DFT results

| formula | space group | system | theory | result |
|---|---|---|---|---|
| In2TeO6 | P42/mnm | (110) surface | DD-RSH-CAM, with the vacuum from r²SCAN+rVV10 | depth of the valence band maximum below the vacuum level from DD-RSH-CAM 10.26 eV; DD-RSH-CAM electron affinity 6.08 eV |
| 3C polytype of SiC containing 10^19 Ga dopant atoms/cm³ after growth at 2200 °C with anion share 1 | - | - | HSE06 defect energies with charge correction | acceptor ionization energy EA 0.181 eV |
| AlCoO3 | R-3 | - | r²SCAN+U | ρ_calc 5.21 g/cc; energy relative to the most stable decomposition products 47 meV/atom |
| 750 °C-grown GaAs + 5% GaP alloy (anion share 0, Be dopant at 10^17 atoms/cm³) | - | - | r²SCAN | log10 hole carrier concentration (cm-3) 17.15; log₁₀ of the charge carried by compensating defects in e per cm³ 12.3; log10 of the solid solubility limit in atoms/cm³ 19.58; dopant supersaturation -0.826 eV |